First-principles data

Compound, Space group, System, Method, Remark, Theoretical energy gap [eV], experimental value
cubic Y2MnS4, #227, +3% uniaxial deformation along [001], DFT (PBEsol), -, 0.7, -
monoclinic Sr2P2O2Se3, #12, -, B1WC, -, 1.3, -
trigonal In5Ga3Se7S, #156, at a pressure of 1 GPa, HSE06+D3, -, 1.3, -
monoclinic In3GaPAs3, #8, -, GW (G0W0@r²SCAN), -, 0.6, -
monoclinic Mo4SSe3Te4, #8, at a pressure of 4 GPa, PBE0@PBE, -, 1.4, -
monoclinic Ag2BiPO6, #12, -, hybrid DFT (HSE06), -, 1.7, -
Mo2GaC MAX phase, -, -0.8% uniaxial deformation along [0001], rSCAN, -, 0.0, "unstrained Mo2GaC (MAX phase, P63/mmc): band gap 0 eV (a metal, no gap)"
monoclinic C34H22S4, #12, at a pressure of 1 GPa, DD-PBE0, "doubtful: the k-mesh, or the interpolation on it, may be too coarse", 1.5, -
tetragonal FeNi3, #139, in the FePd3 lattice, HSEsol, -, 0.0, -
R-Nb2O5, C2/m, "+2% biaxial strain in the (010) plane, other dimensions held", hybrid DFT (HSE06), -, 4.0, Nb2O5 (phase not stated): band gap 3.4 eV (n-type)
monoclinic Ca2UP2O10, #12, -, ωB97X, -, 9.7, -
LaTeO, Cmce, +1% biaxial strain in the (001) plane, DFT (PBEsol), -, 0.0, -
orthorhombic CaMgCu4O6, #25, -, PBEsol+DMFT, -, 2.0, -
MgAl2O4, R3m, -2.4% uniaxial strain along [11-20], mBEEF, -, 5.8, -
gamma-SeO2, -, shear strain of +1.8% between the [001] and [100] directions, PBEsol+D3, -, 3.5, -
orthorhombic Ti3WCo2Ge3, #38, -, DFT (r2SCAN), -, 0.0, -